1. Zr₂Ge₂PCl in P4mm, tetragonal, neutral chlorine-on-phosphorus antisite defect, 24-atom host supercell: LDA (remark: doubtful) density of states within about 0.4 eV of the Fermi level 0.354 states/eV per atom
2. CdI2-type FeI₂, neutral iron vacancy defect, 27-atom host supercell: rVV10 density of states within about 0.4 eV of the Fermi level 0.991 states/eV per atom, spin polarisation near the Fermi level -60.72 %, net spin moment of the cell 33.98 μB, largest spin moment on one atom 3.477 μB
3. tetragonal WSi2 in I4/mmm, Ga substituting for Si, under -0.5% of biaxial strain in the (001) plane, 5.56% Ga: GGA-PBEsol density of states within about 0.4 eV of the Fermi level 0.168 states/eV per atom
4. NbTaTiC₃ in P3m1, trigonal, neutral titanium-on-niobium antisite defect, 24-atom host supercell: GGA-PBEsol density of states within about 0.4 eV of the Fermi level 0.312 states/eV per atom
5. delta-MoN in P6₃mc, hexagonal, neutral nitrogen vacancy defect (site 2 of 2), 32-atom host supercell: GGA-PBE density of states within about 0.4 eV of the Fermi level 0.446 states/eV per atom
6. WSiC2 in P3m1: GGA-PBEsol density of states within about 0.4 eV of the Fermi level 0.294 states/eV per atom
7. TaTiBa₂O₆ in P4/mmm, tetragonal: BLYP density of states within about 0.4 eV of the Fermi level 0.216 states/eV per atom
8. Al₄W in P1, triclinic, neutral aluminum vacancy defect (site 1 of 7), 30-atom host supercell: LDA (remark: doubtful) density of states within about 0.4 eV of the Fermi level 0.426 states/eV per atom
9. W4Al4Bi3Sb in Imm2: GGA-PBE density of states within about 0.4 eV of the Fermi level 0.310 states/eV per atom, energy of mixing from WAlBi and WAlSb in the I4mm structure 7.574 meV/atom
10. Ge3C in P-4m2: GFN1-xTB (tight binding) density of states within about 0.4 eV of the Fermi level 0.079 states/eV per atom
11. InAlMg₂ in P2/m, monoclinic, neutral aluminum vacancy defect, 32-atom host supercell: GGA-PBE density of states within about 0.4 eV of the Fermi level 0.396 states/eV per atom
12. Ca₈SrBa in P4/m, tetragonal, neutral calcium vacancy defect (next to 1 Ba, 9 Ca and 2 Sr), 30-atom host supercell: PBE+D3(BJ) density of states within about 0.4 eV of the Fermi level 1.191 states/eV per atom
13. Zr₃HfC₂N₂ in Cmmm, orthorhombic: optB88-vdW density of states within about 0.4 eV of the Fermi level 0.253 states/eV per atom, energy of mixing from HfZr3N4 and HfZr3C4 in the Cmmm structure -47.06 meV/atom
14. AlB2-type YB₂ in P6/mmm, hexagonal, substitutional chlorine impurity at the boron site, -1% biaxial strain in the (0001) plane, 1/16 doping: GGA-PBE density of states within about 0.4 eV of the Fermi level 0.265 states/eV per atom
15. NbSi₄C₅ in Cm, monoclinic, substitutional phosphorus impurity at the carbon site (next to 4 Si), 1 of 25 replaced: GFN1-xTB (tight binding) density of states within about 0.4 eV of the Fermi level 0.388 states/eV per atom
16. rock-salt HfN in Fm-3m, neutral C interstitial, 32-atom cell: GGA-PBE density of states within about 0.4 eV of the Fermi level 0.278 states/eV per atom
17. Ti₂SiGe in Pmmm, orthorhombic: GGA-PBE density of states within about 0.4 eV of the Fermi level 0.656 states/eV per atom
18. NbYBe₂SiGe in P3m1, trigonal: r²SCAN density of states within about 0.4 eV of the Fermi level 0.225 states/eV per atom
19. Ni₂FeMn in I4̄m2, tetragonal, substitutional copper impurity at the manganese site, 20% Cu doping: LDA (remark: doubtful: the cell may not be fully relaxed) density of states within about 0.4 eV of the Fermi level 1.587 states/eV per atom, spin polarisation near the Fermi level 5.41 %, net spin moment of the cell 5.069 μB, largest spin moment on one atom 1.476 μB
20. InTe in I4/mmm, tetragonal, substitutional phosphorus impurity at the tellurium site, 12.5% P doping, +1% biaxial strain in the (001) plane: GGA-PBE density of states within about 0.4 eV of the Fermi level 0.355 states/eV per atom
21. PdCoSi in P6̄2m, hexagonal: r²SCAN density of states within about 0.4 eV of the Fermi level 0.495 states/eV per atom, spin polarisation near the Fermi level -57.28 %, largest spin moment on one atom 1.122 μB
22. Si₃C₂Sn in Cm, monoclinic: RPBE (remark: doubtful) density of states within about 0.4 eV of the Fermi level 0.110 states/eV per atom
23. NbRuSr₂O₆ in I4/m, tetragonal: GGA-PBE density of states within about 0.4 eV of the Fermi level 0.289 states/eV per atom, spin polarisation near the Fermi level -59.38 %, largest spin moment on one atom 0.794 μB
24. ScTaMo4 in F-43m: rVV10 density of states within about 0.4 eV of the Fermi level 0.583 states/eV per atom